La$_{2}$Au$_{5}$Al$_{5}$ (Pmmm) / r2SCAN / electrons per atom (filled shells, La 5d) 2.2 / band centre from the Fermi level (filled shells, La 5d) -2.63 eV / electrons per atom (filled shells, La 4f) 0.2 / band centre from the Fermi level (filled shells, La 4f) -2.19 eV / electrons per atom (filled shells, Au 5d) 9.6 / band centre from the Fermi level (filled shells, Au 5d) -5.47 eV
La$_{2}$CoCuGe$_{4}$ (Amm2) / r2SCAN / elastic constant (C11) 146 GPa / elastic constant (C12) 66.4 GPa / elastic constant (C13) 69.0 GPa / elastic constant (C22) 133 GPa / elastic constant (C23) 54.3 GPa / elastic constant (C33) 160 GPa
Ca$_{3}$Ni$_{7}$In$_{2}$ (R$\bar{3}$m) / r2SCAN / unscreened plasma energy of free electrons 2.99 eV / least unscreened plasma energy over polarisations 2.43 eV / lowest plasmon 8.77 eV / plasmonic quality −ε1/ε2 at 633 nm 0.44 / sunlight absorbed by an opaque piece 39 % / daylight through a 10 nm film 34 %
Sc$_{6}$GeP$_{2}$Te$_{3}$ (C2/m) / r2SCAN / electrons per atom (filled shells, Sc 3d) 1.8 / band centre from the Fermi level (filled shells, Sc 3d) -2.79 eV / electrons per atom (filled shells, Ge 4s) 1.4 / band centre from the Fermi level (filled shells, Ge 4s) -8.59 eV / electrons per atom (filled shells, Ge 4p) 3.4 / band centre from the Fermi level (filled shells, Ge 4p) -2.07 eV
NaCaBr$_{2}$Cl (Cmcm) / r2SCAN+rVV10 shifted to the HSE06 gap / refractive index at long wavelengths 1.75 / electronic permittivity 3.07 / refractive index at 589 nm 1.78 / birefringence at long wavelengths 0.032 / birefringence at 589 nm 0.035 / Abbe number 36
Y$_{6}$MnSn$_{2}$ (P$\bar{6}$2m) / r2SCAN / bulk modulus 57 GPa
Ba3Pt2In3 (Cmcm) / r2SCAN / mean Bader basin volume (Ba) 29.8 Å³ / mean Bader basin volume (Pt) 31.9 Å³ / mean Bader basin volume (In) 31.2 Å³
BaLa8Ir5 (C2/m) / r2SCAN / electrons per atom (filled shells, Ir 5d) 8.0 / band centre from the Fermi level (filled shells, Ir 5d) -2.60 eV
ScGa$_{2}$Al$_{3}$ (C2/c) / r2SCAN / nearest neighbours (Ga–Ga) 2.59 Å / nearest neighbours (Ga–Al) 2.60 Å / nearest neighbours (Sc–Al) 2.84 Å
La$_{3}$PtAg$_{2}$ (Cmmm) / r2SCAN / density 8.65 g/cm³
Ca$_{4}$NH$_{5}$ (Immm) / r2SCAN shifted to the HSE06 gap / refractive index at long wavelengths 1.95 / electronic permittivity 3.80 / refractive index at 589 nm 2.05 / birefringence at long wavelengths 0.028 / birefringence at 589 nm 0.045 / onset of direct absorption at 1 per μm 3.06 eV
C$_{4}$H$_{8}$AsOPS$_{2}$ (P$\bar{1}$) / r2SCAN+rVV10 / volume 11.2 Å³/atom
Ba$_{2}$CuMgMo$_{2}$F$_{14}$ (C2/c) / r2SCAN+U / net moment 0.25 μB/atom
Bi$_{12}$SbO$_{20}$ (I23) / r2SCAN / energy of formation -1.27 eV/atom
YMgFe (C2/m) / r2SCAN / field gradient Vzz (Fe) 1.76 ×10²¹ V/m² / field gradient's asymmetry (Fe) 0.07
Ag$_{3}$BiTe$_{3}$ (R$\bar{3}$) / r2SCAN+rVV10 shifted to the HSE06 gap / computed onset above band gap 0.14 eV / onset of direct absorption at 10 per μm 1.53 eV / direct absorption at 589 nm 66 per μm / efficiency of an ideal solar cell 0.5 μm thick by direct absorption 29.1 %
CuIrSiS$_{4}$ (Imma), iridium-193 Mössbauer spectra / r2SCAN / isomer shift against Ir metal (Ir) -0.70 mm/s
ZnMnIrO6 (P-31c) / HSE06 / sizes of the largest moments within atomic spheres (Mn) 2.58 μB / sizes of the largest moments within atomic spheres (Ir) 1.14 μB / sizes of the largest moments within atomic spheres (O) 0.18 μB
Ca$_{2}$Ni$_{12}$Ge$_{7}$ (P$\bar{6}$) / r2SCAN / resistivity times mean free path along worst axis 27.3 ×10⁻¹⁶ Ω m²
BaUZrS$_{6}$ (P$\bar{3}$1c) / r2SCAN+rVV10 / energy of formation -1.73 eV/atom
Y$_{3}$IrIn (Fmmm) / r2SCAN / log moment slope with log volume 2.54 / hydrostatic bulk modulus 66.2 GPa
Ca$_{6}$Pt$_{2}$Au (Immm) / r2SCAN / electrons per atom (filled shells, Pt 5d) 9.6 / band centre from the Fermi level (filled shells, Pt 5d) -3.21 eV / electrons per atom (filled shells, Au 5d) 9.9 / band centre from the Fermi level (filled shells, Au 5d) -5.13 eV
NiRh$_{2}$Pt$_{5}$ (Fmmm) / r2SCAN / shear modulus 98.2 GPa / Young's modulus 260 GPa / Poisson ratio 0.32 / density 17.7 g/cm³ / hydrostatic bulk modulus 243 GPa / universal anisotropy index 0.49
La$_{2}$Cu$_{2}$In (P4/mbm) / r2SCAN / states at the Fermi level per eV per atom of its element (La 5d) 0.97 / states at the Fermi level per eV per atom of its element (La 4f) 0.10 / states at the Fermi level per eV per atom of its element (Cu 3d) 0.073 / states at the Fermi level per eV per atom of its element (In 5s) 0.022 / states at the Fermi level per eV per atom of its element (In 5p) 0.60
YAgO2 (R-3m) / r2SCAN / elastic constant (C11) 179 GPa / elastic constant (C12) 62.3 GPa / elastic constant (C13) 78.8 GPa / elastic constant (C33) 265 GPa / elastic constant (C44) 9.6 GPa / elastic constant (C14) -1.2 GPa
Ti$_{3}$NbAl$_{2}$C$_{2}$ (P3m1) / r2SCAN / resistivity times mean free path along worst axis 47.0 ×10⁻¹⁶ Ω m²
NiSnF$_{4}$ (C2/c) / r2SCAN+U / volume 15.8 Å³/atom
Ca3Ni7B2 (R-3m) / r2SCAN (remark: metallic, and in good metals electrons carry most of the heat) / electronic thermal conductivity by Wiedemann Franz at 300 K 31 W/(m K) / bulk over shear modulus 1.92 / longitudinal sound speed 5.78 km/s / transverse sound speed 3.20 km/s / mean sound speed 3.57 km/s / Debye temperature 449 K / minimum lattice thermal conductivity 1.2 W/(m K)
Ag2CdSiTe3Se (Cm) / r2SCAN+rVV10 shifted to the HSE06 gap / computed onset above band gap 0.13 eV / onset of direct absorption at 10 per μm 2.22 eV / direct absorption at 589 nm 9.1 per μm / efficiency of an ideal solar cell 0.5 μm thick by direct absorption 29.0 %
Rb$_{3}$NpF$_{6}$ (C2) / HSE06 / computed band gap 2.41 eV
Mg$_{6}$AgSn (P$\bar{6}$m2) / r2SCAN / mean Bader basin volume (Mg) 9.5 Å³ / mean Bader basin volume (Ag) 54.9 Å³ / mean Bader basin volume (Sn) 55.0 Å³
FrLiPbS$_{2}$ (C2/m) / r2SCAN+rVV10 / energy of formation -1.09 eV/atom